Calculated properties

We ran transition-state theory on PBEsol on a single Ta atom adsorbed on Mo(100) (remark: the same calculation in r2SCAN+rVV10 missed its lab check on barriers; the search for paths was incomplete) and found that its Γ_hop per path in the easiest direction at 25 °C is 2.2e-10 s⁻¹, its Γ_hop per path in the easiest direction at 100 °C is 6.1e-06 s⁻¹, its Γ_hop per path in the easiest direction at 250 °C is 0.70 s⁻¹ and its Γ_hop per path in the easiest direction at 400 °C is 450 s⁻¹. When a single Na atom adsorbed on Pt(100) is calculated with transition-state theory on PBEsol with r²SCAN+rVV10's prefactor (remark: the same calculation in r2SCAN+rVV10 missed its lab check on barriers), the Γ_hop per path in the easiest direction at 25 °C is 3.6e+09 s⁻¹, the Γ_hop per path in the easiest direction at 100 °C is 1.3e+10 s⁻¹ and the Γ_hop per path in the easiest direction at 250 °C is 6e+10 s⁻¹. When a single N adatom on Ru(10-10) is calculated with transition-state theory on PBEsol (remark: the same calculation in r2SCAN+rVV10 missed its lab check on barriers), the Γ_hop per path in the easiest direction at 25 °C is 34 s⁻¹, the Γ_hop per path in the easiest direction at 100 °C is 6900 s⁻¹, the Γ_hop per path in the easiest direction at 250 °C is 2.9e+06 s⁻¹ and the Γ_hop per path in the easiest direction at 400 °C is 8.4e+07 s⁻¹. When a single Mn adatom on Ta(110) under 3% of biaxial tension is calculated with transition-state theory on RPBE with r²SCAN+rVV10's prefactor (remark: not checked against measurements), the Γ_hop per path in the easiest direction at 25 °C is 1e+06 s⁻¹, the Γ_hop per path in the easiest direction at 100 °C is 2e+07 s⁻¹, the Γ_hop per path in the easiest direction at 250 °C is 5.9e+08 s⁻¹ and the Γ_hop per path in the easiest direction at 400 °C is 3.9e+09 s⁻¹. We ran transition-state theory on rev-vdW-DF2 with r²SCAN+rVV10's prefactor on a single Cu atom adsorbed on monolayer 1T-PtS2 (remark: the same calculation in r2SCAN+rVV10 missed its lab check on barriers) and found that its Γ_hop per path in the easiest direction at 25 °C is 1.1e+09 s⁻¹, its Γ_hop per path in the easiest direction at 100 °C is 5e+09 s⁻¹, its Γ_hop per path in the easiest direction at 250 °C is 2.8e+10 s⁻¹ and its Γ_hop per path in the easiest direction at 400 °C is 7.3e+10 s⁻¹. We ran transition-state theory on PBEsol on a single Pd atom adsorbed on Hf(0001) (remark: the same calculation in r2SCAN+rVV10 missed its lab check on barriers) and found that its Γ_hop per path in the easiest direction at 25 °C is 5.6e+07 s⁻¹, its Γ_hop per path in the easiest direction at 100 °C is 4.7e+08 s⁻¹, its Γ_hop per path in the easiest direction at 250 °C is 5.4e+09 s⁻¹ and its Γ_hop per path in the easiest direction at 400 °C is 2.1e+10 s⁻¹. We ran transition-state theory on PBEsol with r²SCAN+rVV10's prefactor on a single ruthenium adatom on Cu(111) whose surface layer is a quarter Au (remark: not checked against measurements; the added element's arrangement is assumed) and found that its Γ_hop per path in the easiest direction at 25 °C is 1.4e+07 s⁻¹, its Γ_hop per path in the easiest direction at 100 °C is 1.6e+08 s⁻¹, its Γ_hop per path in the easiest direction at 250 °C is 2.7e+09 s⁻¹ and its Γ_hop per path in the easiest direction at 400 °C is 1.3e+10 s⁻¹. We ran transition-state theory on r²SCAN+rVV10 on a single Sn atom adsorbed on monolayer 1T-SnS2 (remark: this method missed its lab check on barriers; may depend on the cell and k-mesh) and found that its Γ_hop per path in the easiest direction at 25 °C is 6.2e+07 s⁻¹, its Γ_hop per path in the easiest direction at 100 °C is 5.4e+08 s⁻¹, its Γ_hop per path in the easiest direction at 250 °C is 6.4e+09 s⁻¹ and its Γ_hop per path in the easiest direction at 400 °C is 2.5e+10 s⁻¹. When a single Mg atom adsorbed on Ir(111) is calculated with transition-state theory on RPBE with r²SCAN+rVV10's prefactor (remark: the same calculation in r2SCAN+rVV10 missed its lab check on barriers), the Γ_hop per path in the easiest direction at 25 °C is 4.3e+10 s⁻¹ and the Γ_hop per path in the easiest direction at 100 °C is 1e+11 s⁻¹. We ran transition-state theory on PBEsol with r²SCAN+rVV10's prefactor on an adsorbed Ti monomer on Al(111) stretched biaxially by 1.5% (remark: not checked against measurements) and found that its Γ_hop per path in the easiest direction at 25 °C is 2.4e+09 s⁻¹, its Γ_hop per path in the easiest direction at 100 °C is 1e+10 s⁻¹, its Γ_hop per path in the easiest direction at 250 °C is 5.3e+10 s⁻¹ and its Γ_hop per path in the easiest direction at 400 °C is 1.3e+11 s⁻¹.